Simulation summary

According to DFT-r2SCAN, the point defect Ge_Sn in Au₂AgIn₂Sn [P-4m2] (substituted fraction x = 1/4) has a DOS within ~0.4 eV of E_F of 0.343 states/eV per atom.
According to DFT-PBEsol, the point defect Ir_Sc⁰ in Sc₂IrCrO₈ [Cmmm] (supercell size: 24 atoms) has a DOS within ~0.4 eV of E_F of 0.483 states/eV per atom, a spin polarisation in the vicinity of the Fermi level of 20.89 %, a net spin magnetic moment per cell of 2.437 Bohr magnetons and a maximum atom-resolved spin moment of 1.522 Bohr magnetons.
At the OFR2 level, the point defect V_Yb⁰ in YbRu₂Ge₂ [I4/mmm] (supercell size: 25 atoms) shows a DOS within ~0.4 eV of E_F of 0.583 states/eV per atom.
According to DFT-PBEsol, TiMoWO₉ [P4mm] (remark: doubtful: two programs disagree under PBEsol) has a DOS within ~0.4 eV of E_F of 0.426 states/eV per atom.
At the DFT-r2SCAN level, Mo substituting for Ta (site 2 of 2) in Ti3Ta2NbRu6 [P4mm] (1 in 4) shows a DOS within ~0.4 eV of E_F of 0.762 states/eV per atom.
At the r2SCAN+rVV10 level, the point defect Zn_Pt in CaPtIn₅ [P4/mmm] (substituted fraction x = 1/4) shows a DOS within ~0.4 eV of E_F of 0.355 states/eV per atom.
According to LAK, V₂Ru₃ [I4/mmm] has a DOS within ~0.4 eV of E_F of 0.754 states/eV per atom.
According to PBEsol+SOC, UPd₅Al₂ [I4/mmm] has a DOS within ~0.4 eV of E_F of 0.903 states/eV per atom, a maximum atom-resolved spin moment of 1.600 Bohr magnetons and a max. abs. orbital moment on a single atom of 2.556 Bohr magnetons.
At the optB88-vdW level, the point defect Mo_Nb in Nb₈Fe₂PdSb₄ [C2] (substituted fraction x = 1/16) shows a DOS within ~0.4 eV of E_F of 0.783 states/eV per atom.
At the DFT-r2SCAN level, N substituting for O (site 4 of 4) in Ba2Nb5O9 [P4/mmm] (1 in 18) shows a DOS within ~0.4 eV of E_F of 0.185 states/eV per atom.
At the SG4 level, NbMo₅ [C2/m] shows a DOS within ~0.4 eV of E_F of 0.584 states/eV per atom.
According to r2SCAN-L, Sc2GeTe [R-3m] has a DOS within ~0.4 eV of E_F of 0.184 states/eV per atom.